DFT results

| crystal | symmetry | theory | remark | result |
|---|---|---|---|---|
| Mo2ZrHfSi2 | Pmn21 | r2SCAN | - | calculated density 8.605 g cm⁻³; avg. NN distance r_NN 2.589 Å; a-axis lattice constant 3.503 Å; unit cell dimension b 6.960 Å; length of lattice vector c 8.196 Å; mean nearest-neighbour (NN) distance of hafnium for a coordination number of 9 2.886 Å |
| NiMoGe | Pnma | r2SCAN | - | calculated density 9.378 g cm⁻³; avg. NN distance r_NN 2.418 Å; a-axis lattice constant 6.171 Å; unit cell dimension b 3.640 Å; length of lattice vector c 7.165 Å; mean nearest-neighbour (NN) distance of nickel for a coordination number of 4 2.324 Å |
| NaCP | Pmmn | r2SCAN | - | calculated density 1.576 g cm⁻³; avg. NN distance r_NN 1.906 Å; average P nearest-neighbor distance 1.577 Å |
| W2Re3Ta2 | Cm | r2SCAN | - | calculated density 19.22 g cm⁻³; avg. NN distance r_NN 2.718 Å; a-axis lattice constant 9.528 Å; unit cell dimension b 4.453 Å; length of lattice vector c 5.274 Å; β (conventional cell) 95.98 ° |
| ordered CdSe0.6Te0.4 | Imm2 | HSE06 | - | calculated density 5.575 g cm⁻³; avg. NN distance r_NN 2.696 Å; a-axis lattice constant 4.463 Å; unit cell dimension b 22.35 Å; length of lattice vector c 6.295 Å; mean nearest-neighbour (NN) distance of selenium for a coordination number of 4 2.678 Å |
| BaSr3Pt4Te4 | C2/m | r2SCAN | - | calculated density 8.591 g cm⁻³; avg. NN distance r_NN 2.916 Å; a-axis lattice constant 19.41 Å; unit cell dimension b 4.624 Å; length of lattice vector c 7.993 Å; β (conventional cell) 114.3 ° |
| Mn3Cr5Fe3Si5 | R3m | PBEsol | doubtful | calculated density 6.888 g cm⁻³; avg. NN distance r_NN 2.372 Å; a-axis lattice constant 7.920 Å; length of lattice vector c 9.756 Å; mean nearest-neighbour (NN) distance of iron for a coordination number of 14 2.591 Å; mean nearest-neighbour (NN) distance of chromium for a coordination number of 14 2.592 Å |
| Zn2SnSiP4 | C2 | HSE06 | - | calculated density 4.002 g cm⁻³; avg. NN distance r_NN 2.322 Å; mean nearest-neighbour (NN) distance of tin for a coordination number of 4 2.498 Å; mean nearest-neighbour (NN) distance of silicon for a coordination number of 4 2.259 Å |
| FeCrNa6Si2C2O14 | Pm | r2SCAN | not the ground state | calculated density 3.063 g cm⁻³; avg. NN distance r_NN 1.694 Å; a-axis lattice constant 5.154 Å; unit cell dimension b 6.533 Å; length of lattice vector c 8.856 Å; β (conventional cell) 91.08 ° |
| Be2Ge2PSbAs2 | C2 | r2SCAN | - | calculated density 4.724 g cm⁻³; avg. NN distance r_NN 2.272 Å; a-axis lattice constant 12.22 Å; unit cell dimension b 5.477 Å; length of lattice vector c 5.468 Å; β (conventional cell) 116.5 ° |
| ZrCu3LiSe4 | P-43m | HSE06 | - | calculated density 5.008 g cm⁻³; avg. NN distance r_NN 2.520 Å; a-axis lattice constant 5.853 Å; mean nearest-neighbour (NN) distance of copper for a coordination number of 4 2.526 Å |
| Li4H16AsP3C4O12 | P1 | HSE06+D3 | - | calculated density 1.909 g cm⁻³; avg. NN distance r_NN 1.287 Å; a-axis lattice constant 4.566 Å; unit cell dimension b 9.299 Å; length of lattice vector c 9.318 Å; mean nearest-neighbour (NN) distance of phosphorus for a coordination number of 4 1.595 Å |
| Ni4Co3Fe2Mn | Pmm2 | PBEsol | doubtful | calculated density 9.135 g cm⁻³; avg. NN distance r_NN 2.427 Å; a-axis lattice constant 2.439 Å; unit cell dimension b 3.525 Å; length of lattice vector c 12.22 Å; mean nearest-neighbour (NN) distance of iron for a coordination number of 12 2.464 Å |
| PbSnSr8O12 | R-3 | r2SCAN | - | calculated density 5.805 g cm⁻³; avg. NN distance r_NN 2.291 Å; a-axis lattice constant 9.983 Å; length of lattice vector c 12.12 Å; mean nearest-neighbour (NN) distance of tin for a coordination number of 6 2.109 Å; mean nearest-neighbour (NN) distance of lead for a coordination number of 6 2.201 Å |
| GaPt2Y2 | P4/mbm | r2SCAN | - | calculated density 10.03 g cm⁻³; avg. NN distance r_NN 2.821 Å; a-axis lattice constant 7.512 Å; length of lattice vector c 3.741 Å; mean nearest-neighbour (NN) distance of gallium for a coordination number of 14 3.288 Å |
| In2Al2ScY3N8 | P2/m | PBEsol | - | calculated density 6.082 g cm⁻³; avg. NN distance r_NN 2.234 Å; a-axis lattice constant 5.505 Å; unit cell dimension b 3.287 Å; length of lattice vector c 10.80 Å; β (conventional cell) 98.91 ° |